First-principles data

r2SCAN+rVV10 predicts that Ag4P3 in P-1, no. 2 has a V/N of 18.1 Å3/atom.

G0W0 with spin-orbit coupling predicts that CsBi2VO6 in P-1, no. 2 has a calculated Eg of 3.93 eV.

r²SCAN gives TiRu3B2 in Cmc21, no. 36 a ΔHf of -0.58 eV per atom.

r²SCAN predicts that Mn4IrGa(21-2) surface in P21/m, no. 11 has a surface energy of 1.55 J/m^2.

r²SCAN gives MgScZrN3 in C2/m, no. 12 a ΔHf of -1.79 eV per atom.

r²SCAN gives Ba4CoS5 in P4/mmm, no. 123 a calculated Eg of 0.94 eV.

HSE06+D3 gives CON2S2 in C2/c, no. 15 a calculated lowest direct bandgap of 2.43 eV, a density of 2.01 g cm⁻³ and a formation energy ΔEcp relative to the most competing phases of 427 meV per atom.

LDA+U, by the generalised Bloch theorem gives Zn11Fe2O14 in R3m a spin-spiral wavelength λ (generalised Bloch theorem) of 10 angstrom.

r2SCAN+U gives Ni2InAlO5 in C2/m a ΔHf of -1.97 eV per atom.

HSE predicts that RhSF in P63mc, no. 186 has a calculated lowest direct bandgap of 3.28 eV.

r2SCAN+rVV10 gives lithium bromide in P63/mmc, no. 194 a bulk elastic modulus of 30 GPa. Experiment gives LiBr (rocksalt, Fm-3m) a bulk modulus of 23.8 GPa (293 K).

a learned potential, on a structure that the potential relaxed and DFT didn't predicts that CdSn8S21 in Cm has a V_MLIP (MLIP-relaxed geometry, not DFT-relaxed) of 27.15 Å3/atom, an E_f (MLIP energy and geometry, not DFT-relaxed) of -0.385 eV per atom and a MLIP energy above competing phases (MLIP-relaxed structure, no DFT relaxation) of 84 meV per atom.